DFT results

| crystal | symmetry | theory | result |
|---|---|---|---|
| Cd2Hg2SSe3 | P3m1 | DFT-PBEsol | isotropic shear modulus μ (Hill approximation) 14.49 GPa; VRH Young's modulus 39.85 GPa; elastic stiffness constant C11 73.48 GPa; elastic stiffness constant C12 46.26 GPa; elastic stiffness constant C13 39.08 GPa; elastic stiffness constant C33 84.44 GPa |
| Ga2AlPBi2 | I-4m2, No. 119 | PET-MAD-S 1.6 (machine-learned potential) | isotropic shear modulus μ (Hill approximation) 29.28 GPa; VRH Young's modulus 73.66 GPa; elastic stiffness constant C11 91.49 GPa; elastic stiffness constant C12 21.65 GPa; elastic stiffness constant C13 37.66 GPa; elastic stiffness constant C33 79.58 GPa |
| Au2PtHf | P4/mmm, No. 123 | SevenNet-0 (machine-learned potential) | isotropic shear modulus μ (Hill approximation) 30.34 GPa; VRH Young's modulus 86.41 GPa; elastic stiffness constant C11 250.7 GPa; elastic stiffness constant C12 202.6 GPa; elastic stiffness constant C13 154.3 GPa; elastic stiffness constant C33 209.6 GPa |
| ZnMoS4 | P2/c | PET-MAD-S 1.6 (machine-learned potential) | isotropic shear modulus μ (Hill approximation) 14.85 GPa; VRH Young's modulus 37.91 GPa; isotropic Poisson ratio (VRH) 0.277; vL (polycrystal) 3.567 km/s; aggregate shear-wave velocity VS 1.982 km/s; ΘD (elastic) 237.4 K |
| Cd6S3SeTe2 | C2/m, No. 12 | PET-OMat-S (machine-learned potential) | isotropic shear modulus μ (Hill approximation) 23.14 GPa; VRH Young's modulus 60.72 GPa; isotropic Poisson ratio (VRH) 0.312; vL (polycrystal) 3.648 km/s; aggregate shear-wave velocity VS 1.907 km/s; ΘD (elastic) 220.1 K |
| HgCdO2 | R-3m, No. 166 | DFT-PBEsol | isotropic shear modulus μ (Hill approximation) 12.48 GPa; VRH Young's modulus 35.78 GPa; elastic stiffness constant C11 98.81 GPa; elastic stiffness constant C12 56.39 GPa; elastic stiffness constant C13 82.63 GPa |
| LiSbTe2 | R-3m | DFT-PBEsol | isotropic shear modulus μ (Hill approximation) 22.04 GPa; VRH Young's modulus 54.80 GPa; elastic stiffness constant C11 72.42 GPa; elastic stiffness constant C12 19.79 GPa; elastic stiffness constant C13 22.22 GPa |
| Ga2InB2As5 | R3m, No. 160 | PET-OMAD-S (machine-learned potential) | isotropic shear modulus μ (Hill approximation) 41.35 GPa; VRH Young's modulus 105.0 GPa; elastic stiffness constant C11 122.0 GPa; elastic stiffness constant C12 45.26 GPa; elastic stiffness constant C13 45.03 GPa; elastic stiffness constant C33 179.2 GPa |
| Ru5Mo2W | Fmm2, No. 42 | PET-OMAD-S (machine-learned potential) | isotropic shear modulus μ (Hill approximation) 123.7 GPa; VRH Young's modulus 326.1 GPa; isotropic Poisson ratio (VRH) 0.319; vL (polycrystal) 5.981 km/s; aggregate shear-wave velocity VS 3.087 km/s; ΘD (elastic) 426.0 K |
| MgLi2SiSe4 | I-4, No. 82 | DFT-PBEsol | isotropic shear modulus μ (Hill approximation) 13.37 GPa; VRH Young's modulus 35.64 GPa; elastic stiffness constant C11 48.89 GPa; elastic stiffness constant C12 24.98 GPa; elastic stiffness constant C13 31.96 GPa |
| NbTi3Si2Ge2 | Pm | SevenNet-0 (machine-learned potential) | isotropic shear modulus μ (Hill approximation) 47.26 GPa; VRH Young's modulus 125.5 GPa; isotropic Poisson ratio (VRH) 0.328; vL (polycrystal) 5.633 km/s; aggregate shear-wave velocity VS 2.851 km/s; ΘD (elastic) 380.5 K |
| CuPt-ordered In2AsSb | - | DFT-PBEsol | isotropic shear modulus μ (Hill approximation) 22.40 GPa; VRH Young's modulus 58.15 GPa; elastic stiffness constant C11 81.71 GPa; elastic stiffness constant C12 33.17 GPa; elastic stiffness constant C13 28.25 GPa; elastic stiffness constant C33 89.32 GPa |